Simulation summary

Crystal & Method & Desorption T [K] \\
\hline
Pt$_3$Sn overlayer on Pt(111) (−2% strain, 110 °C) & RPBE adsorption energies and vibrations in a desorption rate by detailed balance & 268 \\